Calculated properties

transition-state theory on r2SCAN+rVV10 predicts that the ligand transfer F* + GeCl4 → Cl* + GeFCl3, which hands Cl to a top Zn atom (originally bonded to 5 F) on ZnF₂(110) (1.65 nm² supercell) (remark: this method missed its lab check on barriers; the products lie above the transition state) has a log10 of the gas-surface reaction rate per open site in s⁻¹ at 1 Torr and 150 °C, gas phase as the initial state of 3.7, a log10 of the gas-surface reaction rate per open site in s⁻¹ at 1 Torr and 250 °C, gas phase as the initial state of 3.1, a log10 of the gas-surface reaction rate per open site in s⁻¹ at 1 Torr and 350 °C, gas phase as the initial state of 2.8, a log10 of the rate coefficient in s⁻¹ for crossing the activation barrier from the adsorbed state, 150 °C of 5.5, a log10 of the rate coefficient in s⁻¹ for crossing the activation barrier from the adsorbed state, 250 °C of 6.7 and a log10 of the rate coefficient in s⁻¹ for crossing the activation barrier from the adsorbed state, 350 °C of 7.6. harmonic transition-state theory on rev-vdW-DF2 predicts that the fragmentation of surface-bound Ni(CH₂CHCH₂)₂ into surface-bound Ni(CH₂CHCH₂) and CH₂CHCH₂ on NiSi(111) with Ni/Si termination and a pre-existing Si adlayer of 2.6 atoms nm⁻² (supercell area of 1.16 nm²) (remark: this method missed its lab check on clean surfaces' barriers; may be too fast, as any rise to the separated fragments isn't counted) has a log10 of the forward rate constant in s⁻¹ at 200 °C of 9.3, a log10 of the forward rate constant in s⁻¹ at 300 °C of 9.9, a log10 of the forward rate constant in s⁻¹ at 400 °C of 10.4 and a log10 of the reactive sticking probability at 300 °C of 0.0. PW6B95-D3(BJ)//ωB97X-D3(BJ) gives the gas-phase reaction Ti(N(CH₃)₂)4 + SiH₂Cl₂ → TiH(N(CH₃)₂)3 + SiHCl₂N(CH₃)₂ (remark: not checked against measurements) a 298 K enthalpy of the transition structure for elementary step 2 of 2 on the singlet PES relative to infinitely separated reactants of 20.8 kJ mol⁻¹. r2SCAN gives borosilicate glass with four B for every 15 Si, containing one interstitial W atom (q = +2 e, Fermi level in mid-gap, arithmetic mean over the global-minimum sites of the cells) (remark: not checked against measurements; the glass is a bond-switching model) an insertion energy relative to bulk W of 7.43 eV and a formation energy with μ_W set to the energy of an isolated W atom of -0.49 eV. TASK on r2SCAN geometries predicts that Ge:Be (Fd-3m, 3.12 at.% substitutional, N_Be = 1.4×10²¹ cm⁻³) (periodic arrangement of neutral dopant atoms, undoped bulk r2SCAN cell dimensions, without spin-orbit coupling, E_CBM evaluated at L) (remark: the same calculation in HSE06 missed its lab check) has an increase in the optical gap ΔE_g,opt of 1.438 eV, a hole optical effective mass of 0.343 mₑ and an unscreened plasma frequency of 3.31 eV. r2SCAN with semicore states gives an O atom (bonded to 3 In and 1 Ga at 1.86 to 2.41 Å) in amorphous In-Ga-O with In:Ga = 2:1 (defect-free quenched configuration #4) (remark: such values missed their lab check; a learned potential made the glass) a ¹⁷O quadrupolar coupling constant C_Q of 3.01 MHz. HSE06 predicts that Ba_{Hf}-S_{O} in monoclinic hafnium oxide (charge -1, spin 1/2, on the O site with 3 Hf at a mean 2.08 Å, about C1 symmetry, nucleus: Hf with 7 O at 2.05 to 2.29 Å, 3.39 Å from the atom with the most spin) (remark: this charge is never the stable one; the isotropic part lacks core polarization) has a principal component of A(¹⁷⁷Hf) with the smallest absolute value of -8.73 MHz, an intermediate-magnitude principal value of the ¹⁷⁷Hf hyperfine tensor of -9.15 MHz and a largest-magnitude principal value of the ¹⁷⁷Hf hyperfine tensor of -9.96 MHz. rev-vdW-DF2 gives AlI₃ on the Al-terminated (100) surface of NiAl (remark: this method missed its lab check on binding energies; some starts fell apart, so it may be short-lived) an adsorption free energy in the harmonic approximation at 200 °C and 10 Pa of -1.85 eV, an adsorption free energy in the harmonic approximation at 300 °C and 10 Pa of -1.60 eV and an adsorption free energy in the harmonic approximation at 400 °C and 10 Pa of -1.35 eV. r2SCAN on HSE06 geometries predicts that La_{Hf}-Y_{Hf} in ordered Hf₀.₅Zr₀.₅O₂ in Pc (polar orthorhombic phase, Hf and Zr in alternate (001) planes, charge -1, spin 1/2, about C1 symmetry, nucleus: Zr with 7 O at 2.03 to 2.28 Å, 2.07 Å from the atom with the most spin) (remark: this charge is never the stable one) has a ⁹¹Zr nuclear quadrupole coupling constant (NQCC) of -16.5 MHz and a ∫(ρ↑ − ρ↓) dV over the atom's Voronoi cell of -0.013 electrons. LAK on r2SCAN geometries gives an O atom (bonded to 1 Ga and 2 Zn; 2.61 Å from the defect) at an O vacancy with one H 2.8 Å away (charge -1; as H on metal; the missing O was bonded to 2 Ga and 1 Zn; the metals nearest to the vacant site are Ga at 1.5 Å, Zn at 1.9 Å, Ga at 2.1 Å, Zn at 3.3 Å and Ga at 3.4 Å) in amorphous Ga-Zn-O with Ga:Zn = 1:1 (remark: such values missed their lab check; a learned potential made the glass; metals trap two of the electrons) a ¹⁷O quadrupolar coupling constant C_Q of 4.34 MHz. transition-state theory with Eckart tunneling on CCSD(T)//ωB97X-D3(BJ) predicts that the gas-phase protolysis Ta(CH3)3Cl2 + HI → Ta(CH3)2Cl2I + CH4 (remark: the same calculation in ωB97M-V missed its lab check on rates; its basis overbinds saddles with such heavy atoms, so the barrier is probably too low) has a log10(k_∞/cm³ molecule⁻¹ s⁻¹) at 100 °C of -17.8, a log10(k_∞/cm³ molecule⁻¹ s⁻¹) at 200 °C of -16.9, a log10(k_∞/cm³ molecule⁻¹ s⁻¹) at 300 °C of -16.3 and a log10(k_∞/cm³ molecule⁻¹ s⁻¹) at 400 °C of -15.9. r2SCAN+rVV10 predicts that one Si atom on free-standing monolayer 1H-WS2 with one S vacancy in the upper face (where it lands from above) has a frozen-sheet ν̃_harm of the highest guest mode of 357 cm^-1, a guest harmonic frequency ω (mode 2 in descending order, sheet held rigid) of 267 cm^-1 and a 3rd highest harmonic vibrational frequency of the guest (sheet fixed) of 254 cm^-1. rev-vdW-DF2 gives ScCp3 adsorbed on Al/Sc-terminated Al3Sc(111) precovered with 3.4 C2H5 per nm² (supercell area of 2.03 nm²) (remark: this method missed its lab check on clean surfaces; the layer rearranges into a higher form than its reference, and a lower one may exist) a binding energy to the surface (negative if bound) of -0.89 eV and a change in adsorption energy relative to the clean surface (positive = weaker binding) of 0.58 eV. optB88-vdW//rev-vdW-DF2 gives Co(CO)₄* → Co(CO)₃* + CO* on CH₃CH(CH₂)CH₃-precovered (2.2 nm⁻²) Al/Co-terminated CoAl(110) (supercell area of 0.91 nm²) (remark: the same calculation in rev-vdW-DF2 missed its lab check on clean surfaces' barriers) an apparent activation barrier, referenced to the gas-phase reactant of -4.09 eV. binary-encounter-Bethe (BEB) theory on Hartree-Fock orbitals with an ωB97M-V threshold gives gaseous V(O)Et3 (name: triethyloxovanadium) (remark: not checked against measurements) a total electron ionization (EI) cross-section maximum of 21.2 Å² and an electron energy at the ionization cross section maximum of 78 eV. a mean-field microkinetic model on rev-vdW-DF2 (worse than guessing on published processes) predicts that thermal ALD of CuAl2 on Al/Cu-terminated θ-CuAl2(101) from [CuCl]3, then AlH3(N(CH3)3) (doses: 10 Pa for 2 s then 100 Pa for 10 s, with 5 s purges) (remark: this model missed its lab check; growth may be false or begin too cold, as the functionals may put it too far downhill; growth from the precursor alone may be false; some by-products' volatility is assumed; saturation is unsure, as dense layers rebuild the surface; unlimited, CVD-like growth from an endless supply of gas, off the film's composition; the amount may depend on the film's assumed reach; the co-reactant alone keeps depositing its own metal) has a net areal density of Al atoms added per cycle at 100 °C of 9900 atoms/nm², a net areal density of Cu atoms added per cycle at 100 °C of 90 atoms/nm², a net areal density of Al atoms added per cycle at 200 °C of 970000 atoms/nm², a net areal density of Cu atoms added per cycle at 200 °C of 93 atoms/nm², a net areal density of Al atoms added per cycle at 300 °C of 8.7e+06 atoms/nm² and a net areal density of Cu atoms added per cycle at 300 °C of 93 atoms/nm².